Computed values

According to r2SCAN+rVV10, Fe3Pt2Ni (#12) has a calculated energy gap of 0.0 eV. At the PET-MAD-S 1.6 (machine-learned potential) level, Rb2NaRhBr6 (P-3m1) shows a C44 of 3.78 GPa, a Poisson's ratio νH in the Hill approximation of 0.252, a polycrystalline longitudinal sound velocity of 2.243 km s⁻¹, a S-wave velocity of the polycrystalline material of 1.292 km s⁻¹ and a θD^el of 133.5 K. At the PBEsol level, Au substituting for Sb (5-fold site) in stibnite Sb2S3 (Pnma) (1 in 16) (remark: doubtful: it includes the strain energy of another functional's geometry) shows a ΔE_sub of 1.7 eV. At the LDA level, a neutral N vacancy in CsCdN3O6 (R3) (33-atom cell, from the pure elements) (remark: doubtful: it includes the strain energy of another functional's geometry) shows a defect formation enthalpy ΔHf of 2.0 eV. According to r²SCAN, LaPtGa3(100) surface (#107) (10.8 Å slab) has a surface energy per unit area of 1.2 J/m². According to r²SCAN, tantalum phosphide(100) surface (#109) (9.9 Å slab) has a surface energy per unit area of 2.9 J/m². At the rev-vdW-DF2 level, Sc3Ru2IrAl3(10-10) surface (#189) (17.6 Å slab) shows a calculated energy gap of 0.0 eV. According to rVV10, a neutral Cl vacancy defect (VCl) in TiClI2 (#63) (32 atoms per supercell, pure elements as reference) (remark: doubtful) has a defect formation enthalpy ΔHf of 3.3 eV.